First-principles data

Compound & Symmetry & Case & Theory & Remark & Isotropic HFCC of ²⁹Si [MHz] & Axial component b of the ²⁹Si hyperfine tensor (A∥ = a + 2b) [MHz] \\
\hline
α-quartz SiO$_2$ & - & substitutional B impurity at the Si site (B$_\text{Si}$), charge +1, spin 1, about C2 symmetry, nucleus: Si with 4 O at 1.59 to 1.69 Å, 1.69 Å from the atom with the most spin, mean of 2 alike & HSE06 & a lower, rearranged state exists; HSE06, which gave the structure, may spread the hole too far; the isotropic part lacks core polarization & 10.8 & -0.41 \\
diamond cubic Si & Fd-3m & In on Si's site next to interstitial Fe, charge 0, spin 3/2, about C2v symmetry, nucleus: Si with 4 Si at 2.35 to 2.36 Å, 5.95 Å from the atom with the most spin, mean of 2 alike & DD-PBE0 on HSE06 geometries & the isotropic part lacks core polarization & -4.47 & -0.67 \\